Computed values

formula, symmetry, system, theory, remark, compression modulus [GPa], expt.
monoclinic RhClI2, C2/m, -, optB88-vdW, -, 21, -
tetragonal Ga2ZnAgLa, I-4m2, -, PET-OMat-S (machine-learned potential), -, 70, -
cubic MnCrNb2, Fm-3m, -, PET-OMat-S (machine-learned potential), -, 201, -
HfNb2Se5Te, Cm, -, rVV10, -, 39, -
Rb2KAu3Bi2, R-3m, -, MACE-MPA-0 (machine-learned potential), -, 18, -
Cu2ZnI2Cl2, Cmm2, -, DFT-LDA, -, 36, -
Cu3Ti, Fm-3m, -, DFT (PBEsol), -, 161, -
tetragonal RhMo2NbTa2, I4/mmm, -, PET-MAD-S 1.6 (machine-learned potential), -, 193, -
monoclinic palladium diarsenide, C2/c, -, DFT (PBEsol), -, 90, -
tetragonal Ca3SbBr2Cl, P4/mmm, -, MACE-MPA-0 (machine-learned potential), -, 33, -
Cs2Ta2TeSSe4, P1, -, r2SCAN meta-GGA, -, 16, -
WVN, P2/m, -, PET-OMAD-S (machine-learned potential), -, 276, -
TiMo2SiC4, P3m1, -, SevenNet-l3i5 (machine-learned potential), doubtful: it relaxed to a cell whose proportions differ from the given one's by over 8%, 220, -
trigonal Ca2SrTe3, P-3m1, -, PET-OMAD-S (machine-learned potential), -, 35, -
tetragonal Ga4NSbPAs, I-4, -, DFT (PBEsol), -, 84, -
trigonal Ni3Ir5Co, P31m, -, DFT (PBEsol), -, 304, -
cubic FeY3Sb, Pm-3m, -, HSE06 hybrid DFT, -, 58, -
tetragonal Ga3Y6Ca2Si, I4mm, -, SevenNet-l3i5 (machine-learned potential), doubtful: it relaxed to a cell whose proportions differ from the given one's by over 8%, 43, -
monoclinic ordered Ge0.25Si0.75O2, C2/m, -, PET-OMAD-S (machine-learned potential), -, 269, -
cubic Cd8PdNi3, Pm-3m, -, MACE-MPA-0 (machine-learned potential), -, 63, -
K2Li2SnTe4, Fmm2, -, DFT (PBEsol), -, 18, -
orthorhombic TlK2Cl3, Immm, -, DFT (PBEsol), -, 20, -
Rh5Pb, R32, -, r2SCAN meta-GGA, -, 222, -
orthorhombic AlMo2W, Ama2, -, PET-MAD-S 1.6 (machine-learned potential), -, 200, -
triclinic ordered InAl0.5Ga0.5Se3, P1, -, MACE-MPA-0 (machine-learned potential), -, 26, -
trigonal Sn2Ge4SeTe5, P3m1, -, PET-MAD-S 1.6 (machine-learned potential), -, 28, -
Hf2RuAu, Fm-3m, -, DFT (PBEsol), -, 183, -
wurtzite zinc(II) selenide, -, under 3 GPa, DFT (PBEsol), -, 78, ZnSe (F-43m) at ambient pressure: bulk modulus = 64.57 GPa
tetragonal LiRbSe, P4/nmm, -, DFT (PBEsol), -, 24, -
rhombohedral Al4CuIr, R-3m, -, HSE06 hybrid DFT, -, 111, -
monoclinic Ga2CuLiSe2S2, C2, -, SevenNet-0 (machine-learned potential), -, 49, -
cubic GaZnRhIr, F-43m, -, optB86b-vdW, -, 217, -